DFT results

zinc blende SiGe by HSE03 → calculated electronic band gap 1.02 eV; vs experiment: Si0.5Ge0.5 (alloy, amorphous): optical gap = 1.43 eV (film, hydrogenated a-Si,Ge:H, about 50 at.% Ge, magnetron sputtered, Tauc plot)
Co2NiSi6 (I4/mmm, no. 139), +1.2% biaxial strain parallel to (001) by DFT (LDA) → calculated electronic band gap 0.00 eV